First-principles data

With r2SCAN+rVV10, we obtain for the reaction SnCl4(g) + H* → SnCl3* + HCl(g) (exchange with a surface group; the two bonds swap partners) at a surface Si atom on H-covered Si(111) (1.15 nm² cell) (remark: other bonds change too) a change in outward dipole moment per cell from the pre-reaction to the post-reaction surface (any gaseous product removed) of -0.60 e Å.
With PBE0-D3(BJ)//ωB97X-D3(BJ), we obtain for the gas-phase dissociative electron attachment e⁻ + triaz → (CH3)2CHNNNC(CH3)2 + H⁻ (parent molecule: the neutral radical of the 1,3-diisopropyltriazenido ligand) (remark: not checked against measurements) a thermodynamic energy threshold E_thr at 0 K of 1.06 eV.
Calculations on an O atom (bonded to 2 In, 1 Ga and 1 Zn; 3.34 Å from the defect) at an O vacancy (charge +2; the missing O was bonded to 1 In and 2 Ga; nearest metals In at 2.5 Å, Ga at 2.6 Å, Ga at 2.8 Å, Zn at 3.3 Å and Zn at 3.3 Å) in a-InGaZnO4 at a low density of 4.75 g/cm³ with r2SCAN (remark: not checked against measurements; a learned potential made the glass; without the cell's charged background, about 0.2 eV higher per unit of positive charge; with the core hole its sign may differ) yield a ΔEB(O 1s, initial state) with respect to the pristine-film O average of 0.26 eV and an initial-state contribution to the O 1s binding energy shift, referenced to the same atom with no defect present of 0.11 eV.
Calculations on the etch step (*O)SiF3 + H2O(g) → *OH + SiF3(OH)(g) (H2O breaking the last Si-O back bond; once the site has reacted with 2 HF) on α-cristobalite SiO2(101) with a surface F concentration of 4.9 × 10¹⁴ atoms/cm² (A_cell = 1.63 nm²) with transition-state theory on r2SCAN+rVV10 (remark: this method missed its lab check on barriers) yield a log₁₀ of the barrier-crossing rate (s⁻¹ per free site) from the gas phase at 25 °C and 1 Torr of -10.2, a log₁₀ of the barrier-crossing rate (s⁻¹ per free site) from the gas phase at 250 °C and 1 Torr of -5.1, a log₁₀ of the barrier-crossing rate (s⁻¹ per free site) from the gas phase at 600 °C and 1 Torr of -2.2, a log10 of the rate constant in s⁻¹ for reaction from the adsorbed state at 25 °C of -9.1, a log10 of the rate constant in s⁻¹ for reaction from the adsorbed state at 250 °C of 0.0 and a log10 of the rate constant in s⁻¹ for reaction from the adsorbed state at 600 °C of 4.8.
With PBEsol, we obtain for layered hexagonal phase of Al0.83Sc0.17N with a lanthanum cation fraction of 12.5%, constrained to stay flat (relaxed lattice parameters and positions (zero stress), one Al34Sc8La6N48 SQS, no configurational averaging) (remark: not checked against measurements) a unit-cell edge length a of 3.517 Å and a c of 4.335 Å.
Calculations on the electron-induced dipolar dissociation of gaseous InCl3(NH3) into Cl⁻ and InCl2(NH3)⁺ with ωB97M-V//ωB97X-D3(BJ) (remark: not checked against measurements) yield a thermodynamic energy threshold E_thr at 0 K of 7.41 eV.
Calculations on the decomposition of surface-bound MoOF3 to surface-bound MoF3 and oxygen adatom on Mo(110) with RPBE//rev-vdW-DF2 (remark: the saddle has no imaginary mode on a rigid slab; an earlier saddle may be higher) yield an activation energy from the adsorbed reactant of 0.45 eV.
With r2SCAN-D4//ωB97X-D3(BJ), we obtain for the homogeneous gas reaction SiCl4 + SiCl2 → Si2Cl6 (bond insertion) (remark: the same calculation in ωB97M-V missed its lab check on activation energies) an activation enthalpy ΔH‡ at 298 K for the singlet pathway from isolated reactants of 34.8 kJ/mol.
Calculations on an In atom (bonded to 6 O at 2.09 to 2.47 Å) in amorphous indium gallium zinc oxide with an atomic ratio of In:Ga:Zn = 10:1:1 (pristine structure from quench run 2) with HSE06 on r2SCAN geometries (remark: such values missed their lab check, which had only other elements; a learned potential made the glass) yield a ¹¹⁵In NQCC (C_Q) of -190 MHz.
With DD-r2SCAN, we obtain for a calcium dopant on an aluminum site in sapphire (Al2O3) (ground-state configuration in each charge state) (remark: the supercell may bias an open shell's anisotropy; not checked against measurements) a formation energy shift per percent of tensile biaxial (001) strain, q = +1, at EF = EV of -273 meV/%, a strain sensitivity of the defect formation energy under [100] uniaxial tensile stress, signed minimum over orientations (q = +1, Fermi level at VBM) of -118 meV/% and a maximum strain derivative of the defect formation energy over orientations, uniaxial tension along [100], charge state +1, Fermi level at the VBM of -58 meV/%.
With rev-vdW-DF2, we obtain for loss of one H atom from adsorbed CH3N(CH3)CH2CHN(CH2)CH3 to the surface, forming CH3N(CH3)CH2CN(CH2)CH3* and H*, on Si-terminated NiSi2(111) a carbon-hydrogen distance in the activated complex (bond being broken) of 1.61 Å, a magnitude of the imaginary vibrational wavenumber at the saddle point, slab kept rigid of 678 cm-1, a Q_ads^TS (Bader, net) of -1.15 e and a ΔZPE‡ (forward) of -0.10 eV.
Calculations on a palladium dopant on a hafnium site in monoclinic HfO2 (net spin moment: 1 μB for charge +1, 0 μB for charge 0) with HSE06 (remark: the host also self-traps holes; such energies were too low in their lab check) yield a vertical absorption energy for exciting a valence band electron to the defect at charge +1 of 1.54 eV.
Calculations on the O-atom transfer Co(CO)3(g) + N2O(g) → CoO(CO)3(g) + N2(g) with transition-state theory with Eckart tunneling on r2SCAN-D4//ωB97X-D3(BJ) (remark: the same calculation in ωB97M-V missed its lab check on rates; spin-contaminated; needs a change of spin, so may be far slower) yield a log10 of the doublet-path HPL rate coefficient (cm³/molecule/s) at 100 °C of -26.3, a log10 of the doublet-path HPL rate coefficient (cm³/molecule/s) at 200 °C of -23.3, a log10 of the doublet-path HPL rate coefficient (cm³/molecule/s) at 300 °C of -21.3 and a log10 of the doublet-path HPL rate coefficient (cm³/molecule/s) at 400 °C of -19.9.
Calculations on gaseous TeO3 (name: tellurium trioxide) with ωB97X-D3(BJ) yield a harmonic frequency ω_1 (of 6 modes, lowest first) of 189 cm-1, a harmonic frequency ω_2 (of 6 modes, lowest first) of 261 cm-1, a harmonic frequency ω_3 (of 6 modes, lowest first) of 263 cm-1, a harmonic frequency ω_4 (of 6 modes, lowest first) of 884 cm-1, a harmonic frequency ω_5 (of 6 modes, lowest first) of 939 cm-1 and a harmonic frequency ω_6 (of 6 modes, lowest first) of 939 cm-1.
With ωB97M-V//ωB97X-D3(BJ), we obtain for the dissociation of an isolated Nb(O)H3 molecule into NbH3 and O⁻ upon capture of a free electron (remark: not checked against measurements; unsure, as CCSD(T) disagrees; a structure keeps a stray imaginary mode) a thermodynamic energy threshold E_thr at 0 K of 6.30 eV.
With r2SCAN-D4//ωB97X-D3(BJ), we obtain for the gas-phase dissociative ionization e⁻ + SO2Br2 → SO2Br + Br⁺ + 2 e⁻ (remark: not checked against measurements) a thermodynamic energy threshold E_thr at 0 K of 13.65 eV.
Calculations on Mo in place of one Ir atom in the top plane of the stepped Ir(211) surface with RPBE on rescaled rev-vdW-DF2 geometries (remark: the same calculation in rev-vdW-DF2 missed its lab check on pure metals) yield a reaction energy ΔE for host + Mo(s) → Mo-substituted host + Ir(s) of -0.47 eV and a segregation energy ΔE_seg referenced to a like site 4.6 Å beneath the surface (negative values favour this site) of 0.61 eV.
With LDA, we obtain for RP Ca2HfO4 ((001) film, ε_biaxial = -2%, SG Pbca, ideal RP axes a ≤ b) (remark: the same calculation in r2SCAN+rVV10 missed its lab check; r2SCAN+rVV10 missed a lab check of how strain shifts anatase's soft mode) a frequency of the soft mode polarized along a of 81 cm-1, a frequency of the b-polarised soft phonon of 81 cm-1, a c-axis soft-mode frequency of 198 cm-1, a Δε_soft/ε_ion along a of 0.19, a relative contribution of the soft mode to the lattice dielectric constant along b of 0.19 and a proportion of the ionic dielectric response along c arising from the soft phonon of 0.40.
Calculations on wurtzite-structure GaN containing 12.5 at.% strontium and 12.5 at.% hafnium relative to total cations (relaxed lattice parameters and positions (zero stress), one Ga36Sr6Hf6N48 SQS, no configurational averaging) with r2SCAN+rVV10 yield an ECN of Ga of 3.9, an average length of bonds to Ga of 1.961 Å, an ECN of Hf of 4.0, an average length of bonds to Hf of 2.056 Å, an ECN of Sr of 4.1 and an average length of bonds to Sr of 2.406 Å.
With RPBE, we obtain for Co_6 cluster on the clean Ti-terminated TiN(111) surface (unreacted with the surface) (remark: the same calculation in r2SCAN+rVV10 missed its lab check; the slab's magnetism may be an artefact) an energy of the heaped or upright form less the flat-lying form of 1.53 eV.
With r2SCAN, we obtain for the gallium self-interstitial in cubic GaAs (in the q = +1 charge state) (remark: such values missed their lab check, which had only other elements; one k-point can split like atoms by about 0.3 eV) a Ga 2p binding energy shift relative to defect-free bulk in the initial-state approximation (single atom 0.0 Å from the defect centre) of -0.29 eV, a ΔEB(Ga 2p) relative to the perfect crystal (initial state, mean of 4 atoms 2.6 Å from the defect centre) of 0.46 eV and a ΔEB(Ga 2p) relative to the perfect crystal (initial state, mean of 5 atoms 4.7 Å from the defect centre) of 0.21 eV.
Calculations on dichlorobis(cyclopentadienyl)hafnium adsorbed on hydroxylated monoclinic ZrO2(-111), with 4.5 bridging OH per nm² (1.33 nm² cell) with transition-state theory on r2SCAN+rVV10 (remark: not checked against measurements; includes a rearrangement of the surface) yield an Arrhenius activation energy Ea,des for desorption of the intact molecule, T = 250 °C of 1.50 eV, a log10 of the desorption prefactor of the molecularly adsorbed species in s⁻¹ at 250 °C of 18.2, a lg(k_des/s⁻¹), molecular desorption, T = 150 °C of 0.3, a lg(k_des/s⁻¹), molecular desorption, T = 250 °C of 3.8, a lg(k_des/s⁻¹), molecular desorption, T = 350 °C of 6.1 and a lg(k_des/s⁻¹), molecular desorption, T = 450 °C of 7.7.
Calculations on the decomposition of surface-bound CH3CH2CH2CH3 to surface-bound CH3CH2CH2CH2 and hydrogen adatom on Ru(10-11) with r2SCAN+rVV10//rev-vdW-DF2 (remark: the same calculation in rev-vdW-DF2 missed its lab check) yield an activation energy from the adsorbed reactant of 0.56 eV and an apparent activation energy relative to the gas-phase reactant of -0.23 eV.
Calculations on the reaction AsH2C(CH3)3(g) → AsHC(CH3)3* + H* (dissociative adsorption; AsHC(CH3)3 goes to the Si atom and H to the Ge atom) at neighbouring atoms of two dimers in one row (bare Si and bare Ge) on clean Si(001)-2×1 (2.36 nm² cell) with r2SCAN+rVV10 yield a transition-state interatomic distance of the As–Si bond made in the reaction of 2.38 Å, a transition-state interatomic distance of the H–Ge bond made in the reaction of 1.86 Å, a d(As–H) at the TS (bond cleaved) of 1.81 Å and a lower bound on the magnitude of the imaginary frequency at the transition state of 663 cm-1.
With PBEsol + Boltzmann transport with a constant relaxation time, we obtain for IrPdB (iridium palladium boride) (Fdd2) (r2SCAN cell and atomic positions, with b > a > c) (remark: the same calculation in r2SCAN missed its lab check on Hall coefficients for a constant mean free path) a low-field Hall coefficient R0 for H ∥ a at T = 295 K of -3.94 ×10⁻¹⁰ m³/C, an ordinary Hall coefficient R0 at 295 K in a weak field parallel to b (negative for electron-like carriers) of -0.275 ×10⁻¹⁰ m³/C, an ordinary part of the weak-field Hall coefficient at 295 K for H//c (RH < 0 if electron-like) of 2.37 ×10⁻¹⁰ m³/C and a directional mean of the ordinary Hall coefficient for ωcτ ≪ 1 at 295 K (RH < 0 for electrons) of -0.614 ×10⁻¹⁰ m³/C.
With LC-ωPBE-D3(BJ)/SMD//B3LYP-D4, we obtain for the aqueous cleavage of the Ta-O bond of TaO(OH)2-OTaO(OH)2 (a cluster model of Ta2O5) by H2O2 (keeping its O-O bond) (3 further explicit waters, etchant at 1 mol/L, a path on which the metal first binds the new group) (remark: this method missed its lab check; the metal has fewer neighbors than in many solids, so may react far more easily than its film; the metal may hold too few waters; ωB97M-V's barriers on metals are below measured ones; forms with a further bridge, which can be much lower, were left out) a ΔG‡ at 25 °C (maximum rise in G from the reactants or any prior minimum) of 63.2 kJ/mol and a log10 of the per-bond transition state theory rate in s⁻¹ at 25 °C in 1 M etchant of 1.7.
With optB86b-vdW, we obtain for a 5-layer stack of WS2 in AbA CaC AbA CaC AcA stacking (anion positions in capital letters, lowest atomic plane first) (remark: not checked against measurements) a valence band maximum with respect to the top-surface vacuum level of -5.301 eV and a conduction-band minimum (CBM) measured from the upper-surface vacuum level of -4.198 eV.
With r2SCAN + Landauer transport, we obtain for Cu substituting for Sc at the Σ11 (113)[1-10] symmetric tilt grain boundary in L12 Al3Sc (0.9 solute atoms per nm²) (remark: this method missed its lab check on pure metals' clean boundaries; may not be converged) an added area-specific resistance vs. the undoped boundary of -0.16 fΩ m², an AR of 1.58 fΩ m², an average electron reflection coefficient of 47.5 % and a ballistic Landauer conductance per unit area of 0.3004 ×10¹⁵ S/m².
Calculations on a cobalt dopant on a molybdenum site in 3R-MoS2 (R3m) with r2SCAN+rVV10 with HSE06 band edges (remark: a further charge may be stable; this method missed its lab check) yield a most positive stable charge state of 0.00 e and a lowest thermodynamically stable charge state of -2 e.
With DD-PBE0 on HSE06 geometries, we obtain for a phosphorus dopant on a carbon site adjacent to a nitrogen dopant on a carbon site in 4H-SiC (4H polytype, charge +1, spin 1/2, on the hexagonal site of C and the hexagonal site of C, about C1 symmetry, nucleus: Si with 4 C at 1.87 to 1.89 Å, 2.76 Å from the atom with the most spin) (remark: sensitive to the k-mesh) a Voronoi atomic spin population ρ of 0.045 electrons.
Calculations on [Cu(C2H3N3)(H2O)5]²⁺(aq) (octahedral, doublet, ligand bound by 1 ring N, protonated at ring N; ligand, in any protonation state: 1,2,3-triazole) with ωB97M-V/SMD//B3LYP-D4 with 12 explicit outer waters yield a summed IAO partial charge of the outer waters of 0.47 e.
With DD-RSH-CAM, we obtain for an interstitial nitrogen atom in wurtzite CdSe (remark: a lower state may be missing; this method missed its lab check on levels) a zero-phonon line energy E_ZPL for capture of a hole by the defect with charge 0 of 1.22 eV, a lattice relaxation energy for hole capture by the 0 charge state of 0.64 eV, a mean phonon energy ħω for hole capture at q = 0 of 46 meV, a classical NMP hole-capture barrier (initial charge state 0) of 0.13 eV, an emission peak energy for radiative hole capture in charge state 0 of 0.58 eV and a 300 K emission peak width (FWHM) for capture of a VBM hole by the 0 charge state of 0.48 eV.